Computed values

Vacancy-mediated migration of cobalt in Ni₂Al₃ (P3̄m1, no. 164) (occupying the Ni lattice site, associated with a missing Ni atom) was studied in r2SCAN (remark: this method missed its lab check), where its activation energy of diffusion at a fixed vacancy concentration equals 2.63 eV.
Vacancy-mediated migration of rhenium in IrO₂ (P4₂/mnm, no. 136) (occupying the Ir lattice site, associated with a missing Ir atom) was studied in r2SCAN (remark: this method missed its lab check; a lower path may be missing), where its activation energy of diffusion at a fixed vacancy concentration equals 4.28 eV.
Within PBEsol on r2SCAN geometries, W migration by the vacancy mechanism in Ru2Al3 (I4/mmm) (on Ru's site, paired with a vacancy of Ru) (remark: the same calculation in r2SCAN missed its lab check; an upper bound) is found to have an activation energy of diffusion at a fixed vacancy concentration of 3.07 eV.
Vacancy-mediated migration of rhenium in RhAl (Pm3̄m, no. 221) (occupying the Rh lattice site, associated with a missing Rh atom) was studied in r2SCAN (remark: this method missed its lab check), where its activation energy of diffusion at a fixed vacancy concentration equals 4.71 eV.
Within optB86b-vdW on r2SCAN geometries, vacancy-mediated migration of cadmium in ZrN (Fm3̄m, no. 225) (occupying the N lattice site, associated with a missing N atom) (remark: the same calculation in r2SCAN missed its lab check) is found to have an activation energy of diffusion at a fixed vacancy concentration of 3.29 eV.
Within optB86b-vdW on r2SCAN geometries, Os migration by the vacancy mechanism in V2N (P-31m) (on V's site, paired with a vacancy of V) (remark: the same calculation in r2SCAN missed its lab check) is found to have an activation energy of diffusion at a fixed vacancy concentration of 2.40 eV.
Mn migration by the vacancy mechanism in RuSi (Pm-3m) (on Si's site, paired with a vacancy of Si) was studied in PBEsol on r2SCAN geometries (remark: the same calculation in r2SCAN missed its lab check; may not be converged with the cell's size), where its activation energy of diffusion at a fixed vacancy concentration equals 3.36 eV.
Vacancy-mediated migration of platinum in IrSi (Pnma, no. 62) (Si-substitutional, in a pair with V_Si, axes chosen so that c > a > b) was studied in r2SCAN (remark: this method missed its lab check; an upper bound), where its activation energy of diffusion at a fixed vacancy concentration equals 0.26 eV.
Vacancy-mediated migration of titanium in NbC (Fm3̄m, no. 225) (occupying the Nb lattice site, associated with a missing Nb atom) was studied in r2SCAN (remark: this method missed its lab check), where its activation energy of diffusion at a fixed vacancy concentration equals 4.99 eV.
Within PBEsol on r2SCAN geometries, vacancy-mediated migration of lanthanum in TiB₂ (P6/mmm, no. 191) (occupying the Ti lattice site, associated with a missing Ti atom) (remark: the same calculation in r2SCAN missed its lab check; may not be converged with the cell's size) is found to have an activation energy of diffusion at a fixed vacancy concentration of 5.59 eV.
Vacancy-mediated migration of silicon in NbAl₃ (I4/mmm, no. 139) (occupying the Al lattice site, associated with a missing Al atom) was studied in RPBE on r2SCAN geometries (remark: the same calculation in r2SCAN missed its lab check), where its activation energy of diffusion at a fixed vacancy concentration equals 0.78 eV.
Within optB86b-vdW on r2SCAN geometries, Mg migration by the vacancy mechanism in MoSi2 (I4/mmm) (on Si's site, paired with a vacancy of Si) (remark: the same calculation in r2SCAN missed its lab check; may not be converged with the cell's size) is found to have an activation energy of diffusion at a fixed vacancy concentration of 0.84 eV.
Within r2SCAN, vacancy-mediated migration of tungsten in OsAl (Pm3̄m, no. 221) (starting from an W_Os–V_Os pair, whose minimum-energy arrangement puts W on the Al sublattice) (remark: this method missed its lab check; may not be converged with the cell's size; an upper bound) is found to have an activation energy of diffusion at a fixed vacancy concentration of 2.49 eV.
Within r2SCAN, vacancy-mediated migration of iridium in Ta₂C (P3̄m1, no. 164) (occupying the Ta lattice site, associated with a missing Ta atom) (remark: this method missed its lab check) is found to have an activation energy of diffusion at a fixed vacancy concentration of 2.19 eV.
Os migration by the vacancy mechanism in Mo2C (Pbcn) (on Mo's site, paired with a vacancy of Mo, axes a < c < b) was studied in RPBE on r2SCAN geometries (remark: the same calculation in r2SCAN missed its lab check), where its activation energy of diffusion at a fixed vacancy concentration equals 2.40 eV.
Vacancy-mediated migration of niobium in RuAl (Pm3̄m, no. 221) (occupying the Al lattice site, associated with a missing Al atom) was studied in optB86b-vdW on r2SCAN geometries (remark: the same calculation in r2SCAN missed its lab check; the vacancy wasn't relaxed in its final electronic state), where its activation energy of diffusion at a fixed vacancy concentration equals 3.59 eV.
Vacancy-mediated migration of tin in Ti₂CN (I4₁/amd, no. 141) (ordered-alloy cell, substitutional defect at Ti as a complex with a Ti monovacancy) was studied in RPBE on r2SCAN geometries (remark: the same calculation in r2SCAN missed its lab check), where its activation energy of diffusion at a fixed vacancy concentration equals 3.75 eV.
Within optB86b-vdW on r2SCAN geometries, vacancy-mediated migration of tantalum in RuTi (Pm3̄m, no. 221) (starting from an Ta_Ru–V_Ru pair, whose minimum-energy arrangement puts Ta on the Ti sublattice) (remark: the same calculation in r2SCAN missed its lab check; an upper bound) is found to have an activation energy of diffusion at a fixed vacancy concentration of 4.09 eV.
Within RPBE on r2SCAN geometries, Ag migration by the vacancy mechanism in ZrC (Fm-3m) (on C's site, paired with a vacancy of C) (remark: the same calculation in r2SCAN missed its lab check) is found to have an activation energy of diffusion at a fixed vacancy concentration of 3.00 eV.
Vacancy-mediated migration of manganese in TaN (P6̄2m, no. 189) (occupying the Ta lattice site, associated with a missing Ta atom) was studied in RPBE on r2SCAN geometries (remark: the same calculation in r2SCAN missed its lab check; may not be converged with the cell's size), where its activation energy of diffusion at a fixed vacancy concentration equals 4.19 eV.
Vacancy-mediated migration of gallium in WC (P6̄m2, no. 187) (occupying the C lattice site, associated with a missing C atom) was studied in PBEsol on r2SCAN geometries (remark: the same calculation in r2SCAN missed its lab check), where its activation energy of diffusion at a fixed vacancy concentration equals 2.77 eV.
Within RPBE on r2SCAN geometries, vacancy-mediated migration of sodium in HfB₂ (P6/mmm, no. 191) (occupying the Hf lattice site, associated with a missing Hf atom) (remark: the same calculation in r2SCAN missed its lab check; may not be converged with the cell's size) is found to have an activation energy of diffusion at a fixed vacancy concentration of 5.75 eV.
La migration by the vacancy mechanism in Ti2AlN (P63/mmc) (on Al's site, paired with a vacancy of Al) was studied in RPBE on r2SCAN geometries (remark: the same calculation in r2SCAN missed its lab check), where its activation energy of diffusion at a fixed vacancy concentration equals 0.09 eV.
Within r2SCAN, vacancy-mediated migration of germanium in NbB₂ (P6/mmm, no. 191) (occupying the Nb lattice site, associated with a missing Nb atom) (remark: this method missed its lab check; the ideal crystal is unstable in this method; an upper bound) is found to have an activation energy of diffusion at a fixed vacancy concentration of 3.99 eV.
Within PBEsol on r2SCAN geometries, vacancy-mediated migration of antimony in TiAlN₂ (I4₁/amd, no. 141) (ordered-alloy cell, substitutional defect at N as a complex with a N monovacancy) (remark: the same calculation in r2SCAN missed its lab check) is found to have an activation energy of diffusion at a fixed vacancy concentration of 2.59 eV.
Vacancy-mediated migration of osmium in AuAl₂ (Fm3̄m, no. 225) (occupying the Al lattice site, associated with a missing Al atom) was studied in PBEsol on r2SCAN geometries (remark: the same calculation in r2SCAN missed its lab check), where its activation energy of diffusion at a fixed vacancy concentration equals 0.81 eV.
Within PBEsol on r2SCAN geometries, vacancy-mediated migration of potassium in TaC (Fm3̄m, no. 225) (occupying the Ta lattice site, associated with a missing Ta atom) (remark: the same calculation in r2SCAN missed its lab check) is found to have an activation energy of diffusion at a fixed vacancy concentration of 5.67 eV.
Within r2SCAN, vacancy-mediated migration of gallium in HfN (Fm3̄m, no. 225) (occupying the N lattice site, associated with a missing N atom) (remark: this method missed its lab check) is found to have an activation energy of diffusion at a fixed vacancy concentration of 3.22 eV.
Within RPBE on r2SCAN geometries, vacancy-mediated migration of lanthanum in RhSi (Pnma, no. 62) (Si-substitutional, in a pair with V_Si, axes chosen so that c > a > b) (remark: the same calculation in r2SCAN missed its lab check; may not be converged with the cell's size) is found to have an activation energy of diffusion at a fixed vacancy concentration of 0.11 eV.
Vacancy-mediated migration of cadmium in Ti₅Si₃ (P6₃/mcm, no. 193) (occupying the Ti lattice site, associated with a missing Ti atom) was studied in PBEsol on r2SCAN geometries (remark: the same calculation in r2SCAN missed its lab check; an upper bound), where its activation energy of diffusion at a fixed vacancy concentration equals 2.48 eV.
Vacancy-mediated migration of iridium in NiSi₂ (Fm3̄m, no. 225) (occupying the Ni lattice site, associated with a missing Ni atom) was studied in PBEsol on r2SCAN geometries (remark: the same calculation in r2SCAN missed its lab check; an upper bound), where its activation energy of diffusion at a fixed vacancy concentration equals 4.34 eV.
Within optB86b-vdW on r2SCAN geometries, vacancy-mediated migration of germanium in Nb₂N (P3̄1m, no. 162) (occupying the Nb lattice site, associated with a missing Nb atom) (remark: the same calculation in r2SCAN missed its lab check) is found to have an activation energy of diffusion at a fixed vacancy concentration of 2.43 eV.